formula & symmetry & system & functional & remark & result \\
\hline
TiAlN$_{2}$ & I4$_{1}$/amd, #141 & F in an interstitial position (F$_{i}$), most stable site, F takes a site of N and pushes that atom out, F next to 2 Al and 3 Ti and 1 N, host N displaced off the lattice sites, F taken from HF with release of H2 & r²SCAN+rVV10 on rescaled r²SCAN geometries & not checked against measurements & solution energy without ZPE correction 4.67 eV; solution energy with zero-point vibrational energy (ZPVE) evaluated at the r2SCAN level 4.63 eV \\
elementary step *SiClN(C(CH$_{3}$)(NCH(CH$_{3}$)$_{2}$))(CH(CH$_{3}$)$_{2}$) → *iPr-amd + *SiCl on CoSi$_{2}$(110) (Co/Si-terminated) & - & iPr-amd: N,N'-diisopropylacetamidinate & r²SCAN+rVV10//rev-vdW-DF2 & not checked against measurements & reaction energy with each species adsorbed separately -0.76 eV \\
Si(100)-(2×1) slab with one OH at the same end of every dimer in a row and one H at the opposite end & - & C atom (in C12H33HfN4; bonded to 3 H and C; C-C 1.53 Å; one of 3 alike) of reacted Hf(NEtMe)4 (turned into C12H33HfN4 (with H from the slab, on O)), coverage 0.42 per nm² & HSE06 ΔSCF on r²SCAN+rVV10 geometries & not checked against measurements; other products may be lower & BE(C 1s) − BE(C 1s of C bonded to 3 H and one C in Hf(NEtMe)4 gas) -0.46 eV \\
zinc-blende Si$_{0.5}$Ge$_{0.5}$ & - & B-H pair (B$_{Ge}$–H$_{i}$), an ordered alloy, in its lowest form at each charge & HSE06 & the pair may not be bound; a charge isn't stable at this strain; not checked against measurements & defect level (0/-2) above E$_{v}$ with +2% biaxial strain in the (001) plane, in the energetically preferred orientation 0.832 eV \\
gas-phase dissociation Si(nBu)Cl3⁺ → SiCl3⁺ + nBu & - & - & ωB97M-V//ωB97X-D3(BJ) & not checked against measurements & ΔE of dissociation at 0 K 1.81 eV \\
aqueous conversion of [Ba(C4H4O6)(H2O)7] (distorted bicapped square antiprismatic, singlet, ligand bound by 2 alcohol OH and 1 carboxyl O, protonated at coordinated alcohol O ×2) to [Ba(C4H4O6)(H2O)6] (capped square antiprismatic, singlet, ligand bound by 2 alcohol OH and 1 carboxyl O, protonated at coordinated alcohol O ×2) & - & balanced by liquid water; ligand, in any protonation state: L-tartrate & LC-ωPBE-D3(BJ)/SMD//B3LYP-D4 with no outer waters & not checked against measurements & Gibbs energy change under standard-state conditions at 25 °C -14.5 kJ mol⁻¹ \\
gaseous sulfuryl chloride (SO2Cl2) & - & Cl atom (bonded to S; one of 2 alike), isolated molecule & r²SCAN ΔSCF on r²SCAN+rVV10 geometries & - & Cl 2p3/2 photoelectron peak position on a vacuum-referenced binding-energy scale calibrated with one experimental line 207.33 eV; E$_{B}$(Cl 2p3/2) − E$_{B}$(Cl 2p3/2, Cl bonded to H in HCl gas) -0.06 eV; initial-state term of ΔE$_{B}$(Cl 2p3/2) relative to Cl attached to H in HCl gas 1.27 eV; Cl 2p3/2 BE shift due to final-state effects, referenced to Cl bound to H in HCl vapor -1.33 eV \\
gas-phase ion-pair formation e⁻ + FeCpH → FeH⁺ + Cp⁻ + e⁻ & - & - & B2GP-PLYP-D3(BJ)//ωB97X-D3(BJ) & not checked against measurements & thermodynamic threshold energy at 0 K 9.34 eV \\
single Co adatom on uncoated AlN(10$\bar{1}$0) & - & - & transition-state theory on r²SCAN+rVV10 & this method missed its lab check on barriers; functionals disagree on its spin & hopping rate per path in the second easiest direction at 25 °C 2.6e-09 s⁻¹; hopping rate per path in the second easiest direction at 100 °C 4.9e-05 s⁻¹; hopping rate per path in the second easiest direction at 250 °C 3.8 s⁻¹; hopping rate per path in the second easiest direction at 400 °C 1900 s⁻¹ \\
corundum (Al$_{2}$O$_{3}$) & - & Zn at the Al position (Zn$_{Al}$), charge +1, spin 1, about C3 symmetry, nucleus: Al with 6 O at 1.84 to 1.96 Å, 1.9 Å from the atom with the most spin, mean of 3 alike & PBEsol on HSE06 geometries & - & Voronoi spin population of the atom -0.002 electrons \\
gas-phase DI channel e⁻ + AlF$_{2}$Cl → 2e⁻ + AlF$_{2}$⁺ + Cl & - & - & B2GP-PLYP-D3(BJ)//ωB97X-D3(BJ) & not checked against measurements & thermodynamic threshold energy at 0 K 13.58 eV \\
V_O in a-In-Ga-Zn-O (In:Ga:Zn = 3:1:1) & - & 168-atom sample no. 7 & r2SCAN & a learned potential made the glass; not checked against measurements; the RPA puts such levels lower in energy & energy of the conduction band minimum relative to the (+2/0) transition level, between each charge state's most favourable site -0.49 eV \\
non-crystalline SiO$_{2}$ with 4.1 surface OH groups per square nanometer & - & reaction [C2H3O2]* + Hf(NEtMe)4 → NEtMe* + [C2H3O2]Hf(NEtMe)3 (Hf(NEtMe)4 = tetrakis(ethylmethylamido)hafnium) at a full inhibitor layer of acetic acid (bound by AcOH + OH* → C2H3O2* + H2O; 3.4 per nm²), 1.45 nm² cell & HSE06-D3(BJ)//r²SCAN+rVV10 & not checked against measurements; one patch of a glass that a learned potential made; the slab has a lower form & reaction energy to the adsorbed products, relative to the separated reactants -1.39 eV; energy of the separated products relative to the separated reactants -0.62 eV \\
amorphous hydrogenated silicon with 10 at.% hydrogen content (simulated as H$_{12}$Si$_{108}$) & - & reaction Si-H + HF → Si-F + H2 of one molecule with one Si-H bond, at one 1.49 Å bond picked for a low transition state, with the attacked Si bonded to H at 1.49, H at 1.49, Si at 2.30 and Si at 2.30 Å, and the leaving H to Si at 1.49 Å, the 2nd of 2 such, at the transition state & r²SCAN+rVV10 & a learned potential made the glass; other bonds change too; the highest of 2 saddles & Bader charge on the attacked Si atom 0.65 e; leaving H Bader charge -0.47 e; Bader charge q of the F from the incoming molecule -0.82 e; Bader effective charge of the H atom that undergoes transfer 0.41 e \\
interstitial hydrogen in low-density amorphous InGaZnO$_{4}$ (4.75 g/cm³) & - & 168-atom sample no. 5, Fermi level at the conduction band minimum, against ½H2 & DD-PBE0 & a learned potential made the glass; not checked against measurements & E$_{f}$ at the most stable site (q = +1) -0.24 eV; formation energy at the most stable site in charge state -1 (hydride only at charge -1) -0.55 eV; ΔE$_{f}$ of OH adjacent to two trapped electrons at its lowest-energy site (q = -1) -0.77 eV \\
a-SiBCN containing 8 at.% H (Si$_{28}$B$_{24}$N$_{54}$C$_{8}$H$_{10}$ cell) & - & reaction B-N + H2 → B-H + H-N of one molecule with one B-N bond, at one 1.55 Å bond picked for a low transition state, with the attacked B bonded to 3 N, and the leaving N to 2 B and 1 Si at angles of 105° and 118° to the bond & r²SCAN+rVV10 & not checked against measurements; the glass is a bond-switching model; this glass's gap and easiest reactions may be those of defects & ΔE(free molecule + empty glass → pre-reaction complex) -0.16 eV \\
wurtzite AlN alloyed with Li and Ta at 12.5% and 12.5% of the cation sites, respectively & - & stress-free, one quasi-random Al36Li6Ta6N48 cell & HSE06 & the same calculation in r2SCAN+rVV10 missed its lab check & high-frequency dielectric constant perpendicular to the c axis 4.80; high-frequency relative permittivity ε$_{∞}$ along c 5.19 \\
wurtzite Al0.75Sc0.25N with Ca on 8.33% of the cation sites and Ti on 8.33% of the cation sites & - & stress-free, one quasi-random Al28Sc12Ti4Ca4N48 cell & r²SCAN+rVV10 & - & cell volume normalised by the number of cation sites 23.69 Å^3; lattice constant ratio (c/a) 1.517; mean u parameter 0.3979 \\
a free-standing (001) film of 6 cation layers cut from polar orthorhombic (Pca21) Hf0.5Zr0.5O2 & - & polar axis c, Hf and Zr in alternate planes, 1×2 cell, with 1 × (OH⁻ added on the positive face and H⁺ added on the negative face) per 53 Å² cell & one-shot HSE06 on r²SCAN+rVV10 orbitals and geometries & not checked against measurements & energy of the parent bulk crystal relative to the bulk monoclinic (P21/c) phase 66.7 meV per cation \\
elementary step SiHI$_{3}$* + * → SiI$_{3}$* + H* on NiSi$_{2}$(111) with Si termination & - & - & harmonic transition-state theory on RPBE//rev-vdW-DF2 & - & lg(k$_{rev}$/s⁻¹) at 300 °C, site-normalised, unit coverages 2.9; log10 γ at 300 °C, γ = reaction probability per gas-surface collision -10.0 \\
gaseous Sb(SiMe3)Cl2 & - & - & PBE0-D3(BJ) & - & Sb-Si bond length (central atom to ligand) 2.612 angstrom; Sb-Cl bond length (central atom to ligand) 2.366 angstrom; intrinsic atomic orbital charge on the central Sb 0.65 e; q(Sb) of the central atom from Bader analysis 0.85 e \\
Mo(CH$_{2}$CHCH$_{2}$)_ads on molybdenum (111) & - & - & optB88-vdW//rev-vdW-DF2 & the same calculation in rev-vdW-DF2 missed its lab check & formation energy w.r.t. Mo(s) + CH$_{4}$(g) + H$_{2}$(g) 1.54 eV \\
Ru (0001), bare & - & reaction [C2H3O2]* + Hf(NO3)4 → NO3* + [C2H3O2]Hf(NO3)3* at a full inhibitor layer of acetic acid (bound by AcOH → C2H3O2* + ½ H2; 7.6 per nm²), 1.57 nm² cell & r²SCAN+rVV10 & not checked against measurements; a product has no bond to the surface, and might desorb & reaction energy to the adsorbed products, relative to the separated reactants -1.18 eV \\
beta-Ga$_{2}$O$_{3}$ & C2/m, #12 & Zn at the Ga position (Zn$_{Ga}$), charge +1, spin 1, on the Ga site with 4 O at a mean 1.84 Å, about Cs symmetry, nucleus: Ga with 4 O at 1.81 to 1.91 Å, 1.91 Å from the atom with the most spin, mean of 2 alike & DD-PBE0 on HSE06 geometries & - & C$_{Q}$(⁶⁹Ga) 31.3 MHz; Voronoi spin population of the atom -0.006 electrons \\
gaseous nPrOH & - & name: 1-propanol & ωB97X-D3(BJ) & - & zero-point energy E$_{ZP}$ 2.978 eV \\
the gas-phase ligand exchange BBr3 + AlH3 → BHBr2 + AlH2Br & - & - & transition-state theory with Eckart tunneling on PW6B95-D3(BJ)//ωB97X-D3(BJ) & not checked against measurements; in ωB97M-V at 300 °C it's limited by collisions, so only an upper bound; overstated, as the saddle lies below the reactants & log₁₀ of the second-order rate constant (cm³ molecule⁻¹ s⁻¹) in the infinite-pressure limit at 100 °C -9.4; log₁₀ of the second-order rate constant (cm³ molecule⁻¹ s⁻¹) in the infinite-pressure limit at 200 °C -9.3; log₁₀ of the second-order rate constant (cm³ molecule⁻¹ s⁻¹) in the infinite-pressure limit at 300 °C -9.3; log₁₀ of the second-order rate constant (cm³ molecule⁻¹ s⁻¹) in the infinite-pressure limit at 400 °C -9.2 \\
gaseous XeF2 & - & name: xenon difluoride & binary-encounter-Bethe (BEB) theory on Hartree-Fock orbitals with an ωB97M-V threshold & not checked against measurements & peak value of the total electron ionisation cross-section Q$_{ion}$ 6.10 Å²; incident electron energy at maximum ionization cross section 95 eV \\
Al(Me-amd)(C2H5)2 adsorbed on Al-terminated RuAl(100) & - & Me-amd: N,N'-dimethylacetamidinate & optB88-vdW//rev-vdW-DF2 & the same calculation in rev-vdW-DF2 missed its lab check on binding energies & ΔG$_{ads}$ (harmonic approximation, 200 °C, 10 Pa) -0.17 eV; ΔG$_{ads}$ (harmonic approximation, 300 °C, 10 Pa) 0.19 eV; ΔG$_{ads}$ (harmonic approximation, 400 °C, 10 Pa) 0.56 eV \\
ZrO2 & Pca21 & Nb on Zr's site, in the growth that favours it most, with chemical potentials relative to the elements of -0.82 eV for Nb and -3.63 eV for Zr & r²SCAN with HSE06 band edges & not checked against measurements & charge-state +1 formation energy (E$_{F}$ at the VB maximum) -3.45 eV; charge-state 0 formation energy (E$_{F}$ at the VB maximum) 0.55 eV; charge-state -1 formation energy (E$_{F}$ at the VB maximum) 4.91 eV; midgap formation energy -0.70 eV \\
isolated neutral S–Tl atom pair & - & lowest electronic state found, head-on collision, by centre-of-mass energy & scalar-relativistic CCSD(T) & not checked against measurements; lacks spin-orbit coupling, which matters here & minimum internuclear distance at a collision energy of 1 eV 1.829 angstrom; minimum internuclear distance at a collision energy of 3 eV 1.747 angstrom; minimum internuclear distance at a collision energy of 10 eV 1.584 angstrom; minimum internuclear distance at a collision energy of 30 eV 1.366 angstrom; minimum internuclear distance at a collision energy of 100 eV 1.088 angstrom \\
gaseous Ru(OH)3 & - & name: trihydroxoruthenium & ωB97M-V without VV10//ωB97X-D3(BJ) & not checked against measurements & isotropic static electronic polarizability 7.71 Å^3 \\
gaseous ZrCl3 & - & name: zirconium trichloride & ωB97X-D3(BJ) & - & harmonic vibrational frequency of mode 1 of 6 (ascending order) 58 cm-1; harmonic vibrational frequency of mode 2 of 6 (ascending order) 90 cm-1; harmonic vibrational frequency of mode 3 of 6 (ascending order) 91 cm-1; harmonic vibrational frequency of mode 4 of 6 (ascending order) 369 cm-1; harmonic vibrational frequency of mode 5 of 6 (ascending order) 434 cm-1; harmonic vibrational frequency of mode 6 of 6 (ascending order) 434 cm-1 \\